Calculated properties

KLiAuAs in R3m | HSE06 (remark: doubtful: it includes the strain energy of another functional's geometry) | formation energy -0.54 eV/atom
intermetallic LiRhNiGa in F-43m | TM | formation energy -0.46 eV/atom
gold tin antimonide (Au2SnSb) in P-6m2 | OFR2 | formation energy -0.10 eV/atom
Pt6PbAl in P4/mmm | PET-OMat-S (machine-learned potential) | formation energy -0.39 eV/atom
ZnBH5 in C2/c | r2SCAN | formation energy 0.02 eV/atom
intermetallic NaMg5 in P6/mmm | vdW-DF3-opt2 | formation energy 0.10 eV/atom
RhInCu2 in Pmm2 | HSE06 | formation energy -0.09 eV/atom
Sn4C3O in R-3m | LDA (remark: doubtful: it includes the strain energy of another functional's geometry) | formation energy 0.63 eV/atom
K2SiS3 in C2/m | PET-MAD-S 1.6 (machine-learned potential) | formation energy -1.34 eV/atom
FeInF6 in R-3m | optPBE-vdW (remark: not the ground state) | formation energy -2.11 eV/atom
intermetallic Y2CoIr2Rh in C2/m | LDA (remark: doubtful: it includes the strain energy of another functional's geometry) | formation energy -0.69 eV/atom
WMo2Se2Te4 in P-6m2 | rev-vdW-DF2 | formation energy -0.32 eV/atom
intermetallic IrRu8 in I4/mmm | r2SCAN | formation energy 0.08 eV/atom
intermetallic Sc3Hf2TaCo6 in Cmmm | r²SCAN+rVV10 | formation energy -0.37 eV/atom
Ta2WS4Te2 in P3m1 | rev-vdW-DF2 | formation energy -0.79 eV/atom
Y2TaN3O in Immm | SevenNet-0 (machine-learned potential) | formation energy -1.76 eV/atom
intermetallic Fe2Co5 in R-3m | PBEsol | formation energy 0.06 eV/atom
HgSc4As4Se in R3m | mBEEF (remark: doubtful: it includes the strain energy of another functional's geometry) | formation energy -0.91 eV/atom
intermetallic Pt2Fe5Pd3 in P2/m | SevenNet-l3i5 (machine-learned potential) | formation energy -0.19 eV/atom
barium strontium calcium telluride (BaSrCa2Te8) in P422 | SCAN (remark: doubtful: it includes the strain energy of another functional's geometry) | formation energy -1.25 eV/atom
NbW4S9Te in R3m | r²SCAN+D3(BJ) | formation energy -0.92 eV/atom
intermetallic TiNiAl4 in I2_12_12_1 | SevenNet-0 (machine-learned potential) | formation energy -0.40 eV/atom
HfMnSe4 in C2/m | optPBE-vdW | formation energy -0.88 eV/atom
Ba2Pb2Sb2O in I4/mmm | r2SCAN | formation energy -1.12 eV/atom